Q: What does HSE06 give for ZnNi(CN)₄ (P4₂/mcm, No. 132)?
A: The calculated electronic band gap is 5.3 eV.

Task: estimate the HSE06 result for Na3CuNb2Sb2O12 (P-1).
Answer: calculated electronic band gap 2.0 eV

Task: estimate the HSE06 result for BiSbTeS2 (Pnma).
Answer: calculated electronic band gap 1.4 eV

Q: What does HSE06 give for CsZn₅GaS₇ (Pmn2₁, No. 31)?
A: The calculated electronic band gap is 2.1 eV.

Q: What does r²SCAN give for PrNi₄Ru (Cmmm, No. 65) (remark: 4f levels left out)?
A: The calculated electronic band gap is 0.0 eV.

Q: What does r2SCAN+rVV10 give for ScSiTe (P3̄m1, No. 164)?
A: The calculated electronic band gap is 0.0 eV.

Task: estimate the HSE06 result for Ba₄As₂Se (I4̄2d, No. 122).
Answer: calculated electronic band gap 1.8 eV

Task: estimate the HSE06 result for BaPbSe2 (C2/c).
Answer: calculated electronic band gap 2.2 eV

Task: estimate the HSE06 result for TlHo2(AsO4)3 (I41/a) (remark: 4f levels left out).
Answer: calculated electronic band gap 3.5 eV

Q: What does HSE06 give for AgCd2AlSe4 (I-42m)?
A: The calculated electronic band gap is 1.9 eV.

Q: What does r²SCAN give for Ta₇N₉ (C2/m, No. 12)?
A: The calculated electronic band gap is 0.0 eV.

Q: What does HSE06 give for Rb7Er6IrS14 (R-3) (remark: 4f levels left out)?
A: The calculated electronic band gap is 2.9 eV.

Task: estimate the HSE06 result for AlIrTe4 (P2/m).
Answer: calculated electronic band gap 0.0 eV

Task: estimate the r2SCAN+rVV10 result for LiGdMg₂(BF₄)₈ (C2/m, No. 12).
Answer: calculated electronic band gap 5.0 eV

Q: What does HSE06 give for Cs₃TaO₃(O₂) (Pnma, No. 62)?
A: The calculated electronic band gap is 5.4 eV.

Q: What does r2SCAN+rVV10 give for CsRhTe₂ (R3̄m, No. 166)?
A: The calculated electronic band gap is 0.8 eV.

Q: What does r²SCAN give for PbTcO₃ (Cmc2₁, No. 36)?
A: The calculated electronic band gap is 1.3 eV.

Task: estimate the HSEsol result for Mg₄Cd₄Zn₇GeSe₁₆ (P1, No. 1).
Answer: calculated electronic band gap 2.0 eV

Task: estimate the r²SCAN result for VTcSi₄ (P2₁/m, No. 11).
Answer: calculated electronic band gap 0.0 eV

Task: estimate the HSE06 result for KTiOF₃ (R3, No. 146).
Answer: calculated electronic band gap 7.1 eV

Task: estimate the r2SCANh result for Hf₁₆Ti₆IrNbO₄₈ (Cmmm, No. 65).
Answer: calculated electronic band gap 2.2 eV

Task: estimate the HSE06 result for Ba2GeN2 (P42/mbc).
Answer: calculated electronic band gap 0.3 eV

Q: What does HSEsol give for Tl3InTiGeO10 (P21/m)?
A: The calculated electronic band gap is 2.0 eV.

Task: estimate the HSE06 result for In₃AlN₄ (Cm, No. 8).
Answer: calculated electronic band gap 1.5 eV

Q: What does DD-RSH-CAM with spin-orbit coupling give for Ta₃Ir₄Al₂Sb₃ (Fmm2, No. 42)?
A: The calculated electronic band gap is 1.0 eV.

Task: estimate the HSEsol result for Zn₂SiS₄ (C222₁, No. 20).
Answer: calculated electronic band gap 3.7 eV

Q: What does GW (G₀W₀@r2SCAN) give for BaCa₃(O₂)₄ (P2/c, No. 13) (start: r²SCAN)?
A: The calculated electronic band gap is 5.3 eV.

Task: estimate the HSE06 result for Ca₄IrO₆ (R3̄c, No. 167).
Answer: calculated electronic band gap 1.3 eV

Task: estimate the HSE06 result for Ca₂PaN₃ (C2/c, No. 15).
Answer: calculated electronic band gap 2.6 eV

Task: estimate the HSE06 result for Nb2O5 (C2/m).
Answer: calculated electronic band gap 3.6 eV
When Nb2O5 (phase not stated) is measured, the band gap is 3.4 eV (n-type).

Task: estimate the r2SCANh result for Ag15ZnGeP15N32 (I-4).
Answer: calculated electronic band gap 3.0 eV

Q: What does r2SCAN+U give for Ni₂SiO₄ (Imma, No. 74)?
A: The calculated electronic band gap is 3.7 eV.